{"compound": "BaHfSe3", "space_group": "Pnma", "method": "r2SCAN+rVV10", "formation energy per atom [eV per atom]": -1.9}
{"compound": "Cs3Na2Cl5", "space_group": "P-4m2", "method": "r2SCAN+rVV10", "formation energy per atom [eV per atom]": -2.2}
{"compound": "LiCrW2O8", "space_group": "P2", "method": "r²SCAN", "formation energy per atom [eV per atom]": -2.4}
{"compound": "Ta4Zn11", "space_group": "I4/mmm", "system": "spin-restricted", "method": "r²SCAN", "formation energy per atom [eV per atom]": 0.0}